Simulation summary

compound, case, method, remark, result
reaction Mo(PhEt)* → Mo* + PhEt* on Mo(111), PhEt: ethylbenzene, harmonic transition-state theory on RPBE//rev-vdW-DF2, "no saddle, as the path falls straight to the products", "log10 k_f(200 °C) in s⁻¹ -0.2; log10 k_f(300 °C) in s⁻¹ 1.9; log10 k_f(400 °C) in s⁻¹ 3.3; log10(k_rev/s⁻¹) at 300 °C, per site at unit coverages 11.0"
the reaction Cu(iPr-amd)* → Cu* + iPr-amd* on Al-terminated θ-CuAl2(001) precovered with 6.6 CH3 per nm², "1.83 nm² cell, iPr-amd: N,N'-diisopropylacetamidinate", harmonic transition-state theory on r2SCAN+rVV10//rev-vdW-DF2, "the same calculation in rev-vdW-DF2 missed its lab check on clean surfaces' barriers; the surface itself rearranges; the layer rearranges into a higher form than its reference, and a lower one may exist; may be too fast, as any rise to the separated fragments isn't counted", "log10 k_f(200 °C) in s⁻¹ -1.4; log10 k_f(300 °C) in s⁻¹ 1.1; log10 k_f(400 °C) in s⁻¹ 2.8; log10 γ (reaction probability per gas-phase collision with the surface, no blocking by the layer, 300 °C) 0.0"
the reaction Ti(C2H4)I3* → TiI3* + C2H4* on Al-terminated Al3Ti(110), -, harmonic transition-state theory on RPBE//rev-vdW-DF2, the program warned about an electronic state, "log10 k_f(200 °C) in s⁻¹ 9.7; log10 k_f(300 °C) in s⁻¹ 10.4; log10 k_f(400 °C) in s⁻¹ 10.8; log10(k_rev/s⁻¹) at 300 °C, per site at unit coverages 11.2"
the reaction OH* → H* + O* on Ru(0001) precovered with 7.9 O per nm², 1.02 nm² cell, harmonic transition-state theory on rev-vdW-DF2, this method missed its lab check on clean surfaces' barriers, "log10 k_f(200 °C) in s⁻¹ 0.5; log10 k_f(300 °C) in s⁻¹ 2.6; log10 k_f(400 °C) in s⁻¹ 4.1; log10(k_rev/s⁻¹) at 300 °C, per site at unit coverages 3.2"
the reaction SiF3CH3* → SiF2CH3* + F* on Ni/Si-terminated NiSi(111), -, harmonic transition-state theory on optB88-vdW//rev-vdW-DF2, the same calculation in rev-vdW-DF2 missed its lab check on barriers, "log10 k_f(200 °C) in s⁻¹ 2.1; log10 k_f(300 °C) in s⁻¹ 3.7; log10 k_f(400 °C) in s⁻¹ 4.8; log10(k_rev/s⁻¹) at 300 °C, per site at unit coverages -3.2; log10 of the reaction probability per incident gas molecule at 300 °C -8.5"
CCHCH2CCCHCHC* + O* → CCHCHCCCH2CC* + OH* on Ir(211), -, harmonic transition-state theory on r2SCAN+rVV10//rev-vdW-DF2, the same calculation in rev-vdW-DF2 missed its lab check on barriers, "log₁₀(k_1/s⁻¹), forward step, per site with θ = 1 for each adsorbed reactant, T = 200 °C -7.3; log₁₀(k_1/s⁻¹), forward step, per site with θ = 1 for each adsorbed reactant, T = 300 °C -3.7; log₁₀(k_1/s⁻¹), forward step, per site with θ = 1 for each adsorbed reactant, T = 400 °C -1.2; log10(k_rev/s⁻¹) at 300 °C, per site at unit coverages -0.7"
CNH* → NH* + C* on Al/Co-terminated CoAl(110), -, harmonic transition-state theory on optB88-vdW//rev-vdW-DF2, the same calculation in rev-vdW-DF2 missed its lab check on barriers, "log10 k_f(200 °C) in s⁻¹ 0.5; log10 k_f(300 °C) in s⁻¹ 2.5; log10 k_f(400 °C) in s⁻¹ 3.9; log10(k_rev/s⁻¹) at 300 °C, per site at unit coverages 1.3"
the reaction cyclo[CH(SiH2)CHCHCHCH]* → (Cp)* + SiH2* on Ni-terminated δ-Ni2Si(100) (axes b < a < c), -, harmonic transition-state theory on r2SCAN+rVV10//rev-vdW-DF2, "the same calculation in rev-vdW-DF2 missed its lab check on barriers; no saddle, as the path falls straight to the products", "log10 k_f(200 °C) in s⁻¹ 6.7; log10 k_f(300 °C) in s⁻¹ 8.0; log10 k_f(400 °C) in s⁻¹ 8.9; log10(k_rev/s⁻¹) at 300 °C, per site at unit coverages 8.4"
SiH2N(CH3)2* → N(CH3)2* + SiH2* on Si-terminated Mo3Si(110), -, harmonic transition-state theory on r2SCAN+rVV10//rev-vdW-DF2, the same calculation in rev-vdW-DF2 missed its lab check on barriers; further bonds break past the saddle, "log10 k_f(200 °C) in s⁻¹ 6.1; log10 k_f(300 °C) in s⁻¹ 7.5; log10 k_f(400 °C) in s⁻¹ 8.5; log10(k_rev/s⁻¹) at 300 °C, per site at unit coverages 9.8"
the reaction AlH(CH3)2F* + IrF5* → Ir(CH3)F5* + AlH(CH3)F* on Al/Ir-terminated IrAl(110), -, harmonic transition-state theory on RPBE//rev-vdW-DF2, "a bond is so stretched that an adsorbate may be little more than its pieces; the barrier may be far too high, as the path may not begin at the reactant's lowest pose; only an estimate, as no saddle converged", "log₁₀(k_1/s⁻¹), forward step, per site with θ = 1 for each adsorbed reactant, T = 200 °C -10.0; log₁₀(k_1/s⁻¹), forward step, per site with θ = 1 for each adsorbed reactant, T = 300 °C -5.7; log₁₀(k_1/s⁻¹), forward step, per site with θ = 1 for each adsorbed reactant, T = 400 °C -2.7; log10(k_rev/s⁻¹) at 300 °C, per site at unit coverages -4.1"
bond scission of adsorbed CH3CH2CHC that gives CH3CHCHC* and H* on rhodium (211), -, harmonic transition-state theory on r2SCAN+rVV10//rev-vdW-DF2, the same calculation in rev-vdW-DF2 missed its lab check on barriers; the slab's lower magnetic state isn't used, "log10 k_f(200 °C) in s⁻¹ 12.2; log10 k_f(300 °C) in s⁻¹ 12.3; log10 k_f(400 °C) in s⁻¹ 12.3; log10(k_rev/s⁻¹) at 300 °C, per site at unit coverages 6.6"
SiF2I* dissociation into SiFI* and F* on the Si-terminated C49-TiSi2(021) surface (a < c < b), -, harmonic transition-state theory on rev-vdW-DF2, this method missed its lab check on barriers; a pose with a barely broken bond is lower, log10 k_f(200 °C) in s⁻¹ 6.2; log10 k_f(300 °C) in s⁻¹ 7.4; log10 k_f(400 °C) in s⁻¹ 8.2